- In2GaAl2N5 (space group R3m), uniaxial [1-100] strain of +1%: DD-r2SCANH theoretical smallest direct gap 2.325 eV
- ZrSi2C3 (space group Imm2): B3LYP (remark: doubtful) theoretical smallest direct gap 1.668 eV
- niobium oxyphosphate (space group P4/nmm), +1.6% (100) biaxial strain, out-of-plane dimension fixed: WC theoretical smallest direct gap 3.381 eV
- GeSi7 (space group Cmm2): DFT-HSE06 theoretical smallest direct gap 0.952 eV